Calculated properties

* aqueous [Ce(OH)3(H2O)4]⁺, pentagonal bipyramidal, singlet: ωB97M-V/SMD//B3LYP-D4 with 12 explicit outer waters average summed intrinsic atomic orbital charge of the outer-sphere waters 0.28 e
* amorphous InGaZnO4 generated with a cooling rate of 270 K/ps, In atom (bonded to 5 O; to 6 O without the defect; 2.60 Å from the defect) at an O vacancy holding one H (charge +1; as H on metal; the missing O was bonded to 1 In and 3 Zn; nearest metals Zn at 1.9 Å, Zn at 2.3 Å, In at 2.6 Å, Zn at 2.9 Å and Ga at 3.2 Å): DFT-r2SCAN (remark: such values missed their lab check, which had only other elements; a learned potential made the glass; includes a lasting rearrangement of the glass) ¹¹⁵In quadrupolar coupling constant C_Q 205 MHz, asymmetry parameter η of the electric field gradient tensor 0.63